Li5Ta4Ir9Al2 in R3m
functional: PBE
magnetic moment: 0.0 μB per atom

hafnium tin antimonide Hf₅Sn₂Sb₂ in Cmcm
functional: r²SCAN
magnetic moment: 0.0 μB per atom

potassium platinum sulfide K₂Pt₃S₄ in Fmmm
functional: HSE06
magnetic moment: 0.0 μB per atom

CsF₄OSb in Imma
functional: r²SCAN
magnetic moment: 0.0 μB per atom

SrPd5As3 in Cmcm
functional: r²SCAN
magnetic moment: 0.0 μB per atom

nickel aluminum chromium oxide NiAlCrO₄ in Imma
functional: r2SCAN+U
magnetic moment: 0.0 μB per atom

potassium magnesium titanium selenide K₂MgTiSe₄ in Fddd
functional: PBE
magnetic moment: 0.0 μB per atom

copper iron chromium oxide CuFe₄CrO₈ in C2/m
functional: r2SCAN+U
magnetic moment: 0.2 μB per atom

GdNa₃O₄ in P6₃/mmc
functional: r²SCAN
magnetic moment: 0.0 μB per atom

BO₄P in P6₁
functional: r²SCAN
magnetic moment: 0.0 μB per atom

lithium rhenium oxide LiReO₄ in P3₁21
functional: r²SCAN
magnetic moment: 0.0 μB per atom

barium strontium sulfide BaSr₂S₄ in Immm
functional: r²SCAN
magnetic moment: 0.0 μB per atom

BN in F4̄3m
functional: PBE
magnetic moment: 0.0 μB per atom

rubidium lithium barium chloride Rb₂LiBaCl₅ in I4/mcm
functional: PBE
magnetic moment: 0.0 μB per atom

CsCr5Te6Se2 in C2/m
functional: PBE
magnetic moment: 0.2 μB per atom

Ag₂LiO₄S in I4/mmm
functional: r2SCAN+D4
magnetic moment: 0.0 μB per atom

sodium iron sulfide Na₈Fe₃S₈ in C2
functional: PBEsol
remark: the magnetic order is undecided
magnetic moment: 0.0 μB per atom

gallium aluminum telluride GaAlTe₂ in Pna2₁
functional: r²SCAN
magnetic moment: 0.0 μB per atom

tetragonal LaC2 in I4/mmm
functional: PBE
magnetic moment: 0.0 μB per atom

TiVF7 in Imma
functional: r2SCAN+U
magnetic moment: 0.0 μB per atom

Mg2NbN3 in C2/m
functional: r²SCAN
magnetic moment: 0.0 μB per atom

gadolinium vanadium tungsten oxide GdVWO₆ in P2₁
functional: r²SCAN
magnetic moment: 0.0 μB per atom

Ca₂UOs₂ intermetallic in P4/mbm
functional: r²SCAN
magnetic moment: 0.3 μB per atom

silver copper chromium chloride AgCu₂CrCl₆ in R3̄
functional: PBE
magnetic moment: 0.3 μB per atom

PtInSn intermetallic in F4̄3m
functional: r²SCAN
magnetic moment: 0.0 μB per atom

lithium yttrium selenide LiYSe₂ in R3̄m
functional: r2SCANh
magnetic moment: 0.0 μB per atom

PtTh2F2 in P-3m1
functional: r2SCAN+rVV10
magnetic moment: 0.0 μB per atom

manganese vanadium oxide Mn₂V₄O₁₃ in C2/m
functional: r2SCAN+U
remark: the magnetic order is undecided
magnetic moment: 0.4 μB per atom

copper tantalum oxide CuTaO₃ in R3̄c
functional: r2SCAN+rVV10
magnetic moment: 0.0 μB per atom

potassium yttrium actinium chloride K₄YAc₆Cl₂₅ in Pm
functional: HSEsol
magnetic moment: 0.0 μB per atom

Y₃Co₄ intermetallic in Amm2
functional: PBE
magnetic moment: 0.5 μB per atom

ScIrGa intermetallic in P6̄2m
functional: r²SCAN
magnetic moment: 0.0 μB per atom